At the r2SCAN level, MoAlZnO4(01-12) (R3m) (remark: may be polar) shows a surface energy of 1.8 J/m².
At the r²SCAN+rVV10 level, Zn3AsTe2(0001) (P63mc) shows a surface energy of 0.4 J/m².
At the r2SCAN level, Al3GaP4(11-20) (P3m1) shows a surface energy of 0.9 J/m².
At the r2SCAN level, the (101) surface of Ac3BeN3 (P4/mmm) shows a surface energy of 0.8 J/m².
According to PBEsol, W4VGe2Si(111) (I4/mcm) has a surface energy of 2.5 J/m².
At the r2SCAN level, N3H12RbSn4Cl8F4(010) (P1) shows a surface energy of 0.1 J/m².
According to r2SCAN, the (112) surface of Pd2CuAl (I4/mmm) has a surface energy of 1.6 J/m².
At the r2SCAN level, InOs4Sc5(101) (P4/m) shows a surface energy of 1.9 J/m².
At the r2SCAN level, CsCl-type ZnY(110) shows a surface energy of 1.2 J/m².
At the r²SCAN+rVV10 level, the (001) surface of Ba2TaSbP2 (Pnma) shows a surface energy of 0.7 J/m².
At the r2SCAN level, Ru2Ni13Y3(110) (Cmmm) shows a surface energy of 2.0 J/m².
At the r2SCAN level, Sn16Cd8Mg8P31N(010) (P1) shows a surface energy of 0.8 J/m².
At the r2SCAN level, CuNa2SbS4(101) (I-4) (remark: may be polar) shows a surface energy of 0.4 J/m².
At the r²SCAN+rVV10 level, the (111) surface of Eu2RuH6 (Fm-3m) shows a surface energy of 0.7 J/m².
At the r2SCAN level, Ir3Tl5O14(10-11) (R-3m) shows a surface energy of 1.1 J/m².
At the RPBE level, the (100) surface of CoRu (Pmma) shows a surface energy of 2.1 J/m².
According to r2SCAN, Zn7Mg3Li10N10(103) (P-4m2) (remark: may be polar) has a surface energy of 1.2 J/m².
According to r2SCAN, Hf2Zr2C3Bi2(0001) (P-3m1) has a surface energy of 0.1 J/m².
According to r2SCAN, CaGeO3 perovskite(111) (Pnma) has a surface energy of 1.2 J/m².
At the r2SCAN level, NiMo4Ge3(101) (I4/mcm) (spin-paired calculation) shows a surface energy of 1.8 J/m².
According to r2SCAN, GaSiAsSe(11-20) (R3m) has a surface energy of 0.9 J/m².
At the r2SCAN level, AlCoSr2O5(110) (Ima2) (remark: may be polar) shows a surface energy of 1.3 J/m².
According to r2SCAN, OsRe3ScHo(11-23) (P63mc) has a surface energy of 2.7 J/m².
At the r2SCAN level, the (011) surface of Ca23HfSn4O32 (Amm2) shows a surface energy of 0.6 J/m².